DFT results

Q: What does transition-state theory on r²SCAN+rVV10 give for MoO2Cl2 adsorbed on a full inhibitor layer of butylamine (bound by BuNH2 → C4H10N* + ½ H2; 5.9 per nm²) on Mo (110), bare (lateral cell area: 1.54 nm²) (remark: not checked against measurements; it binds more strongly between the inhibitors; the adsorbed precursor is ionized, so this holds only at about one per cell; with estimated vibrations)?
A: The Arrhenius E_des for intact molecular desorption at 400 °C is 0.59 eV, the log10 of the pre-exponential factor for molecular desorption in s⁻¹ at 400 °C is 16.4, the log10(k_des/s⁻¹) for molecular desorption at 250 °C is 10.8, the log10(k_des/s⁻¹) for molecular desorption at 400 °C is 12.0 and the log10(k_des/s⁻¹) for molecular desorption at 550 °C is 12.8.

Task: estimate the PBE0-D3(BJ)/SMD//B3LYP-D4 result for the cleavage of the Ga–As bond by aqueous OH⁻ in the Ga(OH)2(H2O)-AsH2 cluster model of GaAs (explicit solvation by 4 extra waters, 1 molar etchant, hydrolytic mechanism) (remark: this method missed its lab check; the change with temperature is unreliable; rough, as its top isn't a saddle; the metal has fewer neighbors than in many solids, so may react far more easily than its film; the metal may hold too few waters; ωB97M-V's barriers on metals are below measured ones).
Answer: log10 of the pseudo-first-order Eyring rate constant per bond in s⁻¹ at 80 °C and 1 mol/L etchant 0.7

Q: What does PBEsol ΔSCF on r²SCAN+rVV10 geometries give for a C atom (bonded to 3 H and Si; C-Si 1.89 Å; one of 2 alike) of intact adsorbed SiMe3(NHSiMe3) on O-precovered Ru(0001) (0.25 ML, hcp sites, 2×2) (θ = 0.99 nm⁻²) (remark: its lab check passed, but had no case like this)?
A: The C 1s BE (vs. E_F, one-point calibration to experiment) is 283.51 eV.

Q: What does LAK on r²SCAN geometries give for the F-43m InAs host with beryllium incorporated at 1.56% of the indium lattice positions (2.8×10²⁰ cm⁻³) (without spin-orbit coupling, r2SCAN+rVV10 cell size and shape kept as before doping, periodically spaced neutral dopants) (remark: not checked against measurements)?
A: The hole Fermi energy E_v − E_F of the undoped host at equal hole density in the rigid-band approximation is 0.111 eV and the rigid-band DOS at E_F of the host at the same p-type carrier concentration is 3.8e+21 per eV per cm³.

Q: What does LDA give for carbon-doped Hf0.5Zr0.5O2, monoclinic P21/c polymorph, 3.12% cation-site doping (unstressed, disorder represented by a single Zr16Hf15CO64 quasirandom cell) (remark: not checked against measurements)?
A: The ε_∞ (mean) is 5.04.

Q: What does rev-vdW-DF2 give for SiI adsorbed on Ni-terminated δ-Ni2Si(100) (axes b < a < c) (remark: a bond is so stretched that an adsorbate may be little more than its pieces)?
A: The minimum adsorbate–surface Si–Ni distance is 2.17 Å, the nearest-neighbour distance from adsorbate Si to surface Si is 2.70 Å and the minimum adsorbate–surface I–Ni distance is 2.57 Å.

Q: What does HSE06 on r²SCAN geometries give for an O atom (bonded to 3 In and 1 Zn; to 4 In without the defect; 3.00 Å from the defect) at an O vacancy (charge +2; the missing O was bonded to 2 In and 2 Zn; nearest metals In at 2.0 Å, Zn at 2.5 Å, In at 2.6 Å, Zn at 3.1 Å and Zn at 3.3 Å) in a-InGaZnO4 at a low density of 5.53 g/cm³ (remark: such values missed their lab check; a learned potential made the glass; includes a lasting rearrangement of the glass)?
A: The C_Q (e²qQ/h) of ¹⁷O is 3.81 MHz.

Task: estimate the rev-vdW-DF2 result for trisilylamine adsorbed on bare RuAl(110) (coverage 1.00 per nm², reacted: split into Si3NH4 (on Al and Ru) and 5 × H (on Ru), 5 Si-H bonds opened).
Answer: shortest Si-Ru bond length between adsorbate and surface 2.36 Å

Task: estimate the r²SCAN+rVV10 result for one He atom in amorphous Zr2Al2O7 (at one cell's bottleneck, in a ring of 2 Al, 2 Zr and 4 O atoms, centred 1.59 Å from the nearest atom of the undisturbed glass, closest contact He to Al 1.74 Å, at the transition state) (remark: a learned potential made the glass; bonds of the glass change).
Answer: Bader charge on He -0.06 e, displacement of the most displaced atom of the amorphous host 0.55 Å and glass strain energy 0.82 eV

Task: estimate the r2SCAN result for dissolved Au in Mo2N in I41/amd (rich limits set by the pure elements or spontaneous vacancies, ignoring other compounds) (remark: not checked against measurements; the host's order may not be its lowest; the perfect host can distort, which makes this less sure; a lower, rearranged form of the interstitial may be missing; this route is in doubt).
Answer: equilibrium E_a for interstitial diffusion from the ground-state site, Mo-rich 6.16 eV and equilibrium E_a for interstitial diffusion from the ground-state site, N-rich 6.18 eV

Q: What does PBEsol + Landauer transport give for Ni solutes at the symmetric Σ11 (113)[1-10] tilt boundary in fcc Rh (substitutional (Rh replaced), solute loading 8.35 atoms per nm²) (remark: the same calculation in r2SCAN missed its lab check on pure metals' clean boundaries; what a magnetic solute adds depends strongly on the functional; the functionals differ on the solute's moment; may not be converged; its magnetic state is unsure)?
A: The change in specific resistance relative to the clean grain boundary is 0.078 fΩ m², the Sharvin-corrected specific resistance is 0.280 fΩ m², the R̄ is 39.6 % and the Landauer conductance per unit area is 1.417 ×10¹⁵ S/m².

Q: What does B2GP-PLYP-D3(BJ)//ωB97X-D3(BJ) give for the gas-phase dissociation TiCl2(NEtMe) → TiCl2 + NEtMe (remark: not checked against measurements)?
A: The bond dissociation energy at 0 K is 3.51 eV.

Q: What does rev-vdW-DF2//r²SCAN+rVV10 give for ZnMe2 adsorbed on bare wurtzite ZnO(10-10) (molecularly adsorbed at 0.75 per nm²) (remark: not checked against measurements; at best metastable, as a reacted form is lower in r2SCAN+rVV10)?
A: The adsorption energy E_ads (negative = exothermic) is -1.00 eV.

Task: estimate the PBE0-D3(BJ)/SMD//B3LYP-D4 result for the aqueous cleavage of the Al-Sb bond of Al(OH)2(H2O)-SbH2 (a cluster model of AlSb) by HF (3 further explicit waters, etchant at 1 mol/L, a path on which the metal first binds the new group) (remark: this method missed its lab check; the change with temperature is unreliable; the metal has fewer neighbors than in many solids, so may react far more easily than its film; the metal may hold too few waters; ωB97M-V's barriers on metals are below measured ones).
Answer: log10 of the pseudo-first-order Eyring rate constant per bond in s⁻¹ at 80 °C and 1 mol/L etchant 6.6

Task: estimate the a collision-limit estimate on ωB97M(2)//PBE0-D3(BJ) with Lindemann falloff result for the gas-phase reaction cyclo[CH(SiCl3)CHCHCHCH] → cyclo[C(SiCl3)CHCHCHCH] + H (remark: not checked against measurements).
Answer: log10(k_max / s⁻¹) at 300 °C in 100 Pa N2, with k_max an upper bound on the rate constant -14.5

Q: What does PBE0-D3(BJ)//ωB97X-D3(BJ) give for the gas-phase dissociative electron attachment e⁻ + SiCl(OMe)2 → SiCl(OMe) + OCH3⁻ (remark: not checked against measurements)?
A: The thermodynamic threshold energy at 0 K is 1.44 eV.

Q: What does RPBE//rev-vdW-DF2 give for the reaction Al(hfac)I* → AlI* + hfac* on Al-terminated θ-CuAl2(001) (hfac: hexafluoroacetylacetonate) (remark: this method puts whole depositions too far uphill; the surface itself rearranges)?
A: The reaction energy for separately adsorbed reactants and products is 0.14 eV.

Q: What does B2GP-PLYP-D3(BJ)//ωB97X-D3(BJ) give for the gas-phase dissociative electron attachment e⁻ + MoCl3(NEtMe) → MoCl2(NEtMe)⁻ + Cl (remark: not checked against measurements)?
A: The thermodynamic threshold energy at 0 K is 2.37 eV.

Task: estimate the transition-state theory on r²SCAN+rVV10 result for the reaction O-H* + RuO4 → O-RuO3(OH)* at a full inhibitor layer of trimethoxy(propyl)silane (bound by Si(nPr)(OMe)3 + H* → SiC5H13O2* + CH4O; 2.8 per nm²) on amorphous SiO2 with 4.1 OH per nm² (1.45 nm² cell, gas at 10 Pa) (remark: not checked against measurements; an unconfirmed saddle; one patch of a glass that a learned potential made; the slab has a lower form; with estimated vibrations).
Answer: log10 A (s⁻¹), reaction from the adsorbed state, 250 °C 11.2 and log10 of the rate constant from the adsorbed state in s⁻¹ at 250 °C -4.8

Task: estimate the LDA result for the polar Pca2₁ phase of ZrO2 with 12.5 cat.% V and N on 6.25% of anion sites (unstressed, disorder represented by a single Zr28V4O60N4 quasirandom cell) (remark: not checked against measurements; a more distorted form of the stress-free polar phase is lower).
Answer: ε_∞ (mean) 5.94

Task: estimate the LAK on r²SCAN geometries result for an O atom (bonded to 2 In and 1 Ga; 2.38 Å from the defect) at an O vacancy holding two H (charge 0; as two H on metals; the missing O was bonded to 2 In, 1 Ga and 1 Zn; nearest metals Ga at 2.2 Å, Zn at 2.2 Å, In at 2.2 Å, In at 2.3 Å and In at 3.6 Å) in amorphous InGaZnO_x (In/Ga/Zn molar ratio 10/1/1) (remark: such values missed their lab check; a learned potential made the glass).
Answer: C_Q (e²qQ/h) of ¹⁷O 3.42 MHz

Q: What does HSE06-D3(BJ)//r²SCAN+rVV10 with a ωB97M-V cluster correction give for the reaction SnCl4(g) + H* → SnCl3* + HCl(g) (exchange with a surface group; the two bonds swap partners) at a surface Ge atom on H/Ge(111) (1.25 nm² slab cell) (remark: not checked against measurements)?
A: The reactant adsorption energy (negative if bound) is -0.48 eV, the reaction energy with both reactants and products at infinite separation is -0.62 eV, the reaction energy from separated reactants to adsorbed products, before desorption is -0.89 eV and the E_des of the gaseous product is 0.26 eV.

Q: What does HSE06 + Boltzmann transport with a constant mean free path give for Cu2LuSi2 in I4/mmm, #139 (r2SCAN-optimized geometry) (remark: not checked against measurements)?
A: The [ρ(B) − ρ(0)]/ρ(0) (orbital, B ⊥ J, mean of three axes, Bλ = 100 T nm) is 0.42 %, the [ρ(B) − ρ(0)]/ρ(0) (orbital, B ⊥ J, mean of three axes, Bλ = 1000 T nm) is 18 %, the longitudinal orbital MR (three-axis average, field × mean free path = 100 T nm) is 0.17 % and the longitudinal orbital MR (three-axis average, field × mean free path = 1000 T nm) is 9.0 %.

Task: estimate the r2SCAN result for interstitial C next to interstitial O in 4H-SiC in P63mc (4H polytype, charge 0, on the C site with 4 Si at 1.88 to 1.90 Å).
Answer: Bader effective charge of an individual Si atom at a distance of 2.6 Å from the defect center 2.75 e, Bader effective charge of an individual C atom at a distance of 2.7 Å from the defect center -2.75 e, Bader effective charge of an individual Si atom at a distance of 2.8 Å from the defect center 2.84 e, net Bader charge of one silicon atom located 3.0 Å from the center of the defect, for the lower-valued of 2 kinds of site there 2.72 e, Si QTAIM charge (single atom, 3.0 Å from the defect centre, higher-valued of 2 site types there) 2.78 e and Bader effective charge of an individual C atom at a distance of 3.2 Å from the defect center -2.75 e